Task: estimate the r2SCAN result for a (11-20) surface slab of KNaGe<sub>2</sub>As<sub>2</sub> (about 8 Å thick).
Answer: electron affinity 2.6 eV

Q: What does PBEsol give for a neutral Cr vacancy (V<sub>Cr</sub>) (4-fold site) in hexagonal MgCr<sub>6</sub>P<sub>4</sub> (P-6m2) (33-atom cell)?
A: The average nearest-neighbor outward relaxation at the defect site is -0.025 Å and the maximum host-atom displacement is 0.192 Å.

Task: estimate the r2SCAN result for monoclinic Ga<sub>2</sub>Al<sub>3</sub>AsSb<sub>4</sub>(010) surface (Cm) (6.4 Å film).
Answer: electron affinity 4.8 eV

Task: estimate the optPBE-vdW result for monoclinic alumina(001) surface (C2/c) (11.6 Å film).
Answer: electron affinity 2.8 eV
In experiments on Al2O3 (phase not stated), the electron affinity is 1.92 eV.